Simulation summary

formula & symmetry & case & theory & surface energy [J/m2] \\
\hline
NdCoAsH & P4/nmm & (102) surface plane & DFT-r2SCAN & 1.1 \\
ThFe$_{2}$SiC & Cmcm & (111) surface plane & DFT-r2SCAN & 2.1 \\
Er$_{2}$CuGe$_{6}$ & Amm2 & (001) surface plane & DFT-r2SCAN & 1.1 \\
Hg5Te4S & Imm2 & (110) surface & r2SCAN+rVV10 & 0.3 \\
Sc$_{3}$TaRu$_{4}$ & I4/mmm & (103) surface plane & DFT-r2SCAN & 2.5 \\
ZnGaSbTe & R3m & (01-18) surface plane & r2SCAN+rVV10 & 0.6 \\
Sr$_{19}$Al$_{9}$N$_{9}$ & C2/m & (60-1) surface plane & r2SCAN+rVV10 & 0.8 \\
LaNi4Cu & P-6m2 & (11-20) surface & DFT-r2SCAN & 1.8 \\